Simulation summary

| compound | symmetry | case | method | remark | result |
|---|---|---|---|---|---|
| adsorbed silver cluster of 4 atoms on clean TaC(100) | - | minimum-energy configuration found, non-reacted with the surface | r²SCAN+rVV10 | this method missed its lab check | energy per atom to break the cluster up completely into isolated adatoms on the surface 0.61 eV; detachment energy of one atom to an isolated adatom 1.14 eV; formation energy per metal atom (reference: bulk metal) 0.74 eV; per-atom atomization energy of the supported cluster, to free atoms and the bare surface 2.43 eV; E_2 + E_2 − EN (adsorbed clusters, N the total number of atoms) 1.40 eV |
| interstitial H in a stack of monoclinic HfO2(010) between W(110) electrodes with 5.6 more O per nm² | - | within the electrode, d = 3.3 Å from interface 1, 9.4×10¹³ cm^-2 | LAK | one site in one model | hydrogen Bader charge -0.66 e |
| equilibrium [MnF₂(H₂O)₄](aq) + F⁻(aq) ⇌ [MnF₃(H₂O)₃]⁻(aq) + H₂O | - | - | ωB97M-V/SMD//B3LYP-D4 with 12 explicit outer waters | this method missed its lab check; the method's mean absolute error on like measurements is 1.8 log units | common logarithm of the equilibrium binding constant at 25 °C -3.3; standard Gibbs free energy of reaction at 25 °C 19.0 kJ mol⁻¹ |
| 1T-TiS₂ monolayer, free-standing, with one top-side S point vacancy and one Ir atom | - | - | RPBE on r²SCAN+rVV10 geometries | not checked against measurements; assumes that the spin changes freely | penetration barrier from above, relative to the landing site 1.11 eV; out-of-plane diffusion barrier across the sheet from the bottom side, from the landing site 1.60 eV |
| gaseous GeFBr2 | - | name: dibromofluorogermyl radical | ωB97M-V without VV10//ωB97X-D3(BJ) | not checked against measurements | static isotropic electronic polarizability α_iso 11.5 Å³ |
| zinc-blende Si₀.₅Ge₀.₅ | - | H interstitial defect paired with Si-site Sb, alloy with ordered site occupancy, spin-only moment 0 μ_B at charge state +2, 1 μ_B at charge state +1, higher-energy metastable configuration at charge state +1 | HISS | one charge is never the lowest (negative U); the pair isn't bound at some charges | configuration-coordinate difference ΔQ between the q = +2 and q = +1 equilibrium geometries 1.30 amu^½ Å; largest single-atom relaxation between charge states +2 and +1 0.09 Å |
| the aqueous cleavage of the Si-H bond of SiH3-H by HF | - | 3 further explicit waters, etchant at 1 mol/L, associative path | PBE0-D3(BJ)/SMD//B3LYP-D4 | this method missed its lab check; in ωB97M-V/SMD it lies below a neighboring minimum, so is no barrier from that side | first transition-state Gibbs energy referenced to infinitely separated reactants (silicon–fluorine bond formation and 2 hydrogen transfers, 25 °C) 79.7 kJ mol⁻¹; relative Gibbs energy of TS2 (Si-H cleavage and H transfer, 25 °C, separated reactants = 0) 68.9 kJ mol⁻¹ |
| magnesia | - | Mg-site Pb, charge-neutral | r²SCAN + T-matrix | not checked against measurements | resonant frequency of phonon–defect scattering 2.9 THz |
| elementary step CHNCH₂CH₂N* → NCH₂CH₂N* + CH* on NiAl(110) with mixed Al/Ni termination | - | - | rev-vdW-DF2 | this method missed its lab check | barrier height from the adsorbed reactant to the transition state 1.04 eV |
| an extra Na atom in amorphous ZrO2 | - | charge +1, mean over cells | DFT-r2SCAN | not checked against measurements; a learned potential made the glass; a lower path may be missing | activation barrier for moving 10 Å from the ground-state site 3.08 eV |
| TiN | Fm-3m | H migration by the interstitial mechanism | DFT-r2SCAN | not checked against measurements | migration barrier for 3D diffusion without ZPE correction 0.43 eV; Em (3D diffusion, with ZPE) 0.37 eV |
| hexagonal carborundum | P6₃mc, No. 186 | Ti_Si at the (4,4) quadruple Shockley stacking fault (4SSF) on (0001), 4H polytype, Zhdanov notation read towards the Si face, charge state 0 | PBEsol on rescaled r²SCAN geometries (VASP) | not checked against measurements | ΔE_seg = E(site nearest fault plane) − E(bulk cubic site) 0.082 eV; energy of segregation from the cubic site of the bulk crystal to the preferred site close to the fault (negative when bound) 0.008 eV |
| amorphous Ga-Zn oxide (Ga:Zn = 5:1) | - | O atom (bonded to 2 Ga at 1.77 to 1.79 Å), defect-free, quenched sample 2 | DFT-r2SCAN | such values missed their lab check; a learned potential made the glass | NQCC C_Q for ¹⁷O -5.08 MHz; EFG tensor asymmetry 0.83 |
| β-Si₃N₄(0001) functionalized with NH₂ at 6.0/nm² and NH at 6.0/nm² | - | band of the twist of NH2 bonded to Hf and Si (mixed with the rock of NH2 bonded to Hf and Si; the lower in wavenumber of 2 such; one mode per cell) at the reacting site after the step N-HfCl3* + NH3 → N-HfCl2(NH2)* + HCl (earlier: HfCl4 binds at N-H and loses Cl as HCl), 1.5 nm² surface cell | DFT-PBEsol | such values missed their lab check in r2SCAN+rVV10; the product may have lower forms | harmonic frequency 926 cm⁻¹ |
| wurtzite GaN | P63mc | Sn on Ga's site next to a vacancy of N, charge 0 | DFT-r2SCAN | such values missed their lab check, which had only other elements | Ga 2p EB(defective) − EB(pristine) in the initial-state picture for an atom 2.2 Å from the defect centre 0.38 eV; initial-state Ga 2p core-level binding-energy shift relative to the perfect crystal, averaged over 2 atoms 2.4 Å from the defect center 0.11 eV; Ga 2p EB(defective) − EB(pristine) in the initial-state picture for an atom 3.1 Å from the defect centre 0.06 eV; initial-state Ga 2p core-level binding-energy shift relative to the perfect crystal, averaged over 2 atoms 3.4 Å from the defect center 0.04 eV; Ga 2p EB(defective) − EB(pristine) in the initial-state picture for an atom 3.9 Å from the defect centre 0.05 eV; Ga 2p EB(defective) − EB(pristine) in the initial-state picture for an atom 4.1 Å from the defect centre 0.13 eV |
| amorphous oxide of In and Ga in the atomic ratio 1:2 | - | Ga atom (bonded to 5 O and 1 H; to 5 O without the defect; 1.76 Å from the defect) at an O vacancy holding one H (charge +1; as H on metal; the missing O was bonded to 2 In and 2 Ga; nearest metals Ga at 1.8 Å, Ga at 2.2 Å, In at 2.3 Å, In at 2.7 Å and Ga at 3.5 Å) | DFT-r2SCAN | not checked against measurements; a learned potential made the glass; includes a lasting rearrangement of the glass; without the cell's charged background, about 0.2 eV higher per unit of positive charge; with the core hole its sign may differ | initial-state Ga 1s core-level binding energy shift relative to the Ga average in the defect-free film 0.18 eV; initial-state contribution to the Ga 1s binding energy shift, referenced to the same atom with no defect present 0.05 eV |
| elemental silicon | - | Ni interstitial defect paired with a S substitutional, M_tot = 0 μ_B at q = 0, M_tot = 1 μ_B at q = -1, metastable state at q = 0 | DFT-HSE06 | it has rearranged away from the named sites; such energies were too low in their lab check | vertical luminescence energy for conduction-band electron capture, initial defect charge 0 0.29 eV; vertical excitation energy from the defect level to the CBM, initial charge state -1 0.51 eV; vertical emission energy for recombination of a valence band hole with the defect in charge state -1 0.63 eV; vertical valence-band-to-defect transition energy, initial charge 0 0.85 eV |
| single Rh-for-Mo substitution 5.0 Å under the terminating Si plane of tetragonal MoSi₂(112) | - | - | RPBE on rescaled rev-vdW-DF2 geometries | the same calculation in rev-vdW-DF2 missed its lab check on pure metals | substitution energy of Rh for Mo relative to bulk Rh and bulk Mo 0.45 eV |
| H2S adsorbed on bare Ru(10-10) | - | coverage 1.09 per nm², reacted: split into S (on Ru) and 2 × H (on Ru), 2 S-H bonds opened | RPBE | the same calculation in r2SCAN+rVV10 missed its lab check; other products may be lower | energy of reactive adsorption from the gas phase, negative for exothermic adsorption -3.15 eV |
| InGaZnO₄ with an amorphous structure | - | O atom (bonded to 2 Ga and 1 Zn; 2.54 Å from the defect) at interstitial H (charge -1; as H on metal; nearest metals In at 1.9 Å, Zn at 2.1 Å, Ga at 2.1 Å, Zn at 2.3 Å and In at 3.1 Å) | LAK on r²SCAN geometries | such values missed their lab check; a learned potential made the glass; usually not the lowest form at this charge | NQCC C_Q for ¹⁷O 2.97 MHz |
| bare Cu(111) | - | RuO4 adsorbed on a full inhibitor layer of butylphosphonic acid (bound by BuPO3H2 → PC4H10O3* + ½ H2; 5.4 per nm²), 1.48 nm² cell | r²SCAN+rVV10 | the adsorbed precursor is ionized, so this holds only at about one per cell | shortest distance from the molecule's Ru to an inhibitor's H 2.94 Å; height of the precursor's Ru relative to the undisturbed layer's topmost non-H atom 0.8 Å; Bader charge of the adsorbate -0.46 e |
| reaction SiH4* → SiH3* + H* on Si-terminated CoSi2(111) precovered with 3.6 CO per nm² | - | supercell area of 1.12 nm² | RPBE//rev-vdW-DF2 | the clean surface's value is doubtful | transition-state destabilization relative to the clean surface, both energies referenced to the gas (positive = less stable) 0.78 eV |
| (Nb, N)-codoped Hf₀.₅Zr₀.₅O₂ in the antipolar Pbca structure (6.25% cation and 3.12% anion substitution, respectively) | - | 0 GPa, Hf₁₅Zr₁₅Nb₂O₆₂N₂ quasirandom supercell, single configuration | DFT-r2SCAN | not checked against measurements | E − E_Pca2_1 -10.6 meV per formula unit |
| hydrogenated amorphous silicon carbon nitride (SiCN:H) with 21 at.% H (model composition Si₄₆N₃₂C₂₆H₂₈) | - | reaction Si-C + NH3 → Si-NH2 + H-C of one molecule with one Si-C bond, at one 1.92 Å bond picked for a low transition state, with the attacked Si bonded to 1 H, 1 N and 2 C, and the leaving C to 1 H and 3 Si at angles of 97°, 112° and 133° to the bond, at the transition state | r²SCAN+rVV10 | the glass is a bond-switching model | q_Bader(attacked Si) 2.90 e; partial charge (Bader) on the leaving C -1.97 e; net Bader charge on the reacting molecule's N -1.49 e; Bader charge q(H) of the transferred atom 0.49 e |